NbRu3Ge2 (101) [P4/mmm], film thickness 8.6 Å by optB88-vdW -> electron work function 4.61 eV
YPd7Si2 (100) [I4/mmm], film thickness 4.0 Å by PBEsol -> electron work function 4.31 eV
wurtzite ZnS, vanadium-for-zinc substitution, 1 in every 24 substituted by PBEsol -> energy of substitution 1.59 eV
Zr3Fe2Rh, (110)-oriented film, around 9 Å thick, {110} surface in the parent cubic setting, substitutional Ru on the outermost Fe sites by r2SCAN -> electron work function 4.22 eV
TiCrGa6 [P4/mmm] by PBEsol+DMFT -> maximum dynamically screened moment of a d shell in the paramagnetic state 1.943 μB, maximum equal-time d-shell moment 2.688 μB
CaYSe2F [P4/nmm] by r2SCAN -> formation energy per atom -2.76 eV atom⁻¹
WCo2Ni [P4/mmm], silver-for-nickel substitution (AgNi), 1 in every 8 substituted by PBEsol (remark: doubtful: the average over energy may be far from the value at the Fermi level itself, and can even change the other way) -> DOS within ~0.4 eV of E_F 0.913 states/eV per atom
Ga2PAs [P2_1/m] by r2SCAN -> a-axis lattice constant 6.799 Å, b-axis length 3.926 Å, lattice parameter c 6.885 Å
LaLuO3 (11-20) [P3m1], film thickness 7.5 Å by r2SCAN -> E_vac − E_CBM 1.04 eV
Pt3Pd2Zn4 (10-11) [P-3m1], film thickness 10.1 Å by vdW-DF3-opt2 -> calculated band gap 0.00 eV
La2PtSe [R-3m], sulfur-for-selenium substitution (SSe), 1 in every 7 substituted by PBEsol -> DOS within ~0.4 eV of E_F 0.715 states/eV per atom
SrPO3F [P2_1/c], neutral oxygen self-interstitial (O(i)), 24-atom supercell, elemental reference states by r2SCAN+D4 -> formation energy 2.21 eV